When trigonal Na2SnCl6 (sodium chlorostannate) (P-31m, trigonal) is calculated with PBEsol, the direction-averaged optical dielectric constant is 3.049 and the zero-frequency electronic refractive index (directional average) is 1.746. When triclinic ordered CaBr0.5Cl3.5 (P1, triclinic) is calculated with r2SCAN, the direction-averaged optical dielectric constant is 3.640 and the zero-frequency electronic refractive index (directional average) is 1.908.